crystal, space group, method, L* value, CIELAB red-green coordinate a*, b*, CIELAB chroma
Sr4Ir2Zn3, C2/m, r2SCAN, 73, 1, 6, 6